Crystal  Space group  Functional  Electron-phonon interaction constant λ
Y2ON  I41/amd  linear response in r2SCAN  0.42
rhombohedral TiNbCN  R3m, rhombohedral  linear response in PBEsol  0.60
TiNb10Cu  P4mm  linear response in PBEsol  1.23
hexagonal TiBeSi  P6₃/mmc, hexagonal  linear response in PBEsol  0.14
orthorhombic NaIn₂  Imma, orthorhombic  linear response in PBEsol  0.83
hexagonal Zr₅Sb₃Se  P6₃/mcm, hexagonal  linear response in r2SCAN  0.72
tetragonal LiCu₂P₂  I4/mmm, tetragonal  linear response in r2SCAN  0.22
cubic LiHfRh₂  Fm3̄m, cubic  linear response in PBEsol  0.18
cubic YIrBi  F4̄3m, cubic  linear response in PBEsol  0.52
cubic Li₂ZnGa  F4̄3m, cubic  linear response in PBEsol  0.35
cubic Ca₂Pt  Fm3̄m, cubic  linear response in PBEsol  0.08
rhombohedral CaZnB₂  R3m, rhombohedral  linear response in PBEsol  0.52